| formula | symmetry | case | functional | remark | result |
|---|---|---|---|---|---|
| Ge2 Si2 Ti1 W1 | P4mm | - | LAK | doubtful: it includes the strain energy of another functional's geometry | formation enthalpy -0.06 eV per atom |
| C14 TiCr2 | P63/mmc | - | SevenNet-0 (machine-learned potential) | - | formation enthalpy -0.21 eV per atom |
| orthorhombic cesium lead bromide | - | [100] axis strained by +2%, remaining dimensions unchanged | MACE-MPA-0+D3(BJ) (machine-learned potential) | - | E(ε) − E(0) 0.857 meV per atom; axial stress under uniaxial loading (tensile positive) 0.348 GPa |
| Pt1 S1 Se3 Ti1 | P3m1 | at the lattice parameters of SnPtSSe₃ | r²SCAN+rVV10 | doubtful: the gap is so narrow that the bands may be crossed or inverted | calculated band-gap energy 0.06 eV |
| ScLuO3 | P3m1 | +0.8% biaxial strain in the (0001) plane | DFT (PBEsol) | - | cell parameter a 3.481 Å; cell parameter along the c axis 5.539 Å; mass density 7.656 g/cm³; mean nearest-neighbor separation 2.143 Å; shortest O–neighbor distance in the first coordination shell 2.057 Å; maximum distance from O to its first-shell neighbors 2.826 Å |
| Ag3 Cu3 Sn2 | Pm | (100)-plane biaxial strain: -1% | DFT (PBE) | - | calculated band-gap energy 0.00 eV |
| GeSi5N8 | Pm | +2.4% biaxial strain in the (010) plane, other dimensions held | DFT (PBEsol) | - | avg. in-plane stress (+ = tension) 12.55 GPa |
| α-titanium | - | - | DFT (PBEsol) | - | D(E) averaged from about 0.2 eV below to about 0.2 eV above E_F 1.094 states/eV per atom |
| monoclinic sodium hydroxide | - | (001)-plane biaxial strain: -1% | DFT (PBE) | - | E(ε) − E(0) 0.721 meV per atom; avg. in-plane stress (+ = tension) -1.062 GPa |
| Mo1 Te8 W3 | P6̄m2 | (0001)-plane biaxial strain: +1.5% | rev-vdW-DF2 | - | cell parameter a 3.588 Å; cell parameter along the c axis 27.99 Å; mass density 8.876 g/cm³; mean nearest-neighbor separation 2.745 Å; shortest Te–neighbor distance in the first coordination shell 2.742 Å; maximum distance from Te to its first-shell neighbors 2.746 Å |
| S4 Sn1 V1 | P2/m | - | LDA (VWN) | - | D(E) averaged from about 0.2 eV below to about 0.2 eV above E_F 0.521 states/eV per atom; DOS spin polarization near E_F 24.26 %; largest on-site spin moment 0.435 μB |
| defect chalcopyrite mercury gallium telluride | I4̄ | - | PBE+D3(BJ) | - | volume per atom 31.5 Å^3/atom |